Simulation summary

(111)-oriented Mn3Ir surface (Pm-3m), film 6.2 angstroms in thickness | HSE06 | theoretical band gap: 0.00 eV; vs measured: bulk Mn3Ir (L12 (AuCu3 type), Pm-3m): band gap 0 eV (metallic, no gap)
Cr3Si-type Nb3Rh, Co at the Nb position (CoNb), site fraction 1/24 | PBEsol | density of states within about 0.4 eV of the Fermi level: 0.948 states/eV per atom
(010)-oriented NiTi surface (Pnma), film 8.1 angstroms in thickness | r²SCAN+rVV10 | surface energy: 2.66 J/m²
Co2NiPd2Pt5Cu6 (P1) | r²SCAN | density of states within about 0.4 eV of the Fermi level: 0.721 states/eV per atom | spin polarisation near the Fermi level: -33.73 % | largest spin moment on one atom: 2.151 μB
AgCdGaTe3 (Cm), (010) surface, 8.9 Å film | HSE06 | mean distance to the nearest neighbour: 2.652 Å | distance between the film's outermost nuclei: 7.452 Å | shortest distance between two atoms: 2.545 Å
PdFe4Pt2 (Cm) | r²SCAN (remark: doubtful: it includes the strain energy of another functional's geometry) | energy of mixing from PdPt6 and PdFe6 in the C2/m structure: -168.3 meV/atom
(100)-oriented Ni5Ge surface (C2/m), film 11.0 angstroms in thickness | r²SCAN | density of states within about 0.2 eV of the Fermi level: 0.894 states/eV per atom | spin polarisation near the Fermi level: -57.05 % | largest spin moment on one atom: 0.603 μB
NaLi2Ca6N3Te3 (C2/m) | PET-OMAD-S+D3(BJ) (machine-learned potential) | volume: 19.3 Å³ per atom
ordered Cd0.5Zn0.5O (Cmc2_1) | PBEsol | theoretical band gap: 0.00 eV
ZrTi2Sn2S10 (P3m1), N at the S position (NS) (site 6 of 10), site fraction 1/30 | r²SCAN+rVV10 | theoretical widest gap near the Fermi level: 0.600 eV | theoretical gap between filled and empty levels: 0.600 eV
Cs2Rb2TeSe (Imma) | TASK | electron effective mass: 0.39 electron masses
(001)-oriented SrIn2I4 surface (C2/m), film 16.4 angstroms in thickness | r²SCAN+D4 | electron affinity: 2.71 eV
Ta6Mo5Co (Immm), (001) surface, 6.7 Å film | PBEsol | surface energy: 3.17 J/m²
cubic Laves phase HfCr2, neutral vacancy on the Hf sublattice (VHf), Hf-rich environment, 24 atoms per supercell | revTPSS | formation energy: 5.93 eV
BiTe2 (C2/m), freestanding sheet, layer count 2 | HISS | ionization energy: 5.04 eV
VW4O12 (I4/mmm), neutral interstitial B atom (B_i), 34-atom simulation cell, with respect to the elemental phases | r²SCAN | formation energy: 5.40 eV
Pd3Bi (Pmma), neutral vacancy on the Pd sublattice (VPd) (site 2 of 4), Bi-rich environment, 32 atoms per supercell | HSE06 (remark: doubtful: it includes the strain energy of another functional's geometry) | formation energy: 0.12 eV
(110)-oriented RuRhPt2Al4 surface (P4mm), film 6.5 angstroms in thickness | r²SCAN+SOC (remark: doubtful: it includes the strain energy of another functional's geometry) | surface energy: 1.62 J/m²
(110)-oriented V5Mo3 surface (P4/mmm), film 4.3 angstroms in thickness | r²SCAN | theoretical band gap: 0.00 eV
(110)-oriented Rh5Cu surface (C2/m), film 6.8 angstroms in thickness | PET-OMAD-S (machine-learned potential) | surface energy: 2.60 J/m²
VCl3 (C2/m), freestanding sheet, thickness 1 layer | rVV10 | magnetic moment: 0.50 μB per atom
YHSe2, neutral vacancy on the Y sublattice (VY) in a sheet, 32-atom supercell | LDA | net spin moment of the cell: 1 μB | largest spin moment on one atom: 0.134 μB
(010)-oriented Ta2SnO6 surface (C2/m), film 7.7 angstroms in thickness | HISS | theoretical band gap: 4.06 eV
ordered CdS0.25Se0.25Te0.5 (P-4m2), neutral interstitial H atom (H_i), 32-atom simulation cell, with respect to the elemental phases | MACE-MPA-0 (machine-learned potential) | formation energy: 0.72 eV
Ag3InAl2Se6 (I-4), Pb at the Al position (PbAl) (site 3 of 3), site fraction 1/4 | r²SCAN | lattice constant a: 6.080 Å | lattice constant c: 34.87 Å | mean distance from the doped site to its 4 nearest neighbours: 2.809 Å | change in volume per atom: 4.314 %
RbBaBr3 (Pmmn), Cs substituting for Rb, 1 in 6 | HSE06 | theoretical widest gap near the Fermi level: 5.310 eV | theoretical gap between filled and empty levels: 5.310 eV
ScMoNi6 (Pmm2), Mn at the Mo position (MnMo), site fraction 1/4 | r²SCAN+rVV10 | density of states within about 0.4 eV of the Fermi level: 0.830 states/eV per atom | spin polarisation near the Fermi level: -6.47 % | net spin moment of the cell: 5.533 μB | largest spin moment on one atom: 3.699 μB
MgZrNb2O8 (P2), Lu at the Zr position (LuZr), site fraction 1/4 | optPBE-vdW | net spin moment of the cell: 0.999 μB | largest spin moment on one atom: 0.070 μB
Sr2CoReO6 (P21/c), (010) surface, 5.5 Å film | r²SCAN (remark: not the ground state) | surface energy: 1.01 J/m²
WMoRuIr (Pmmm), neutral Ru-on-Mo antisite, 32-atom cell, from the pure elements | MACE-MPA-0 (machine-learned potential) | formation energy: -0.05 eV
kotulskite (PdTe) (P6_3/mmc), (11-20) facet, film 12.5 angstroms in thickness | r²SCAN | density of states within about 0.2 eV of the Fermi level: 0.458 states/eV per atom
YSc2Pd4In (R-3m), (10-10) surface, 4.0 Å film | PBEsol | density of states within about 0.2 eV of the Fermi level: 0.763 states/eV per atom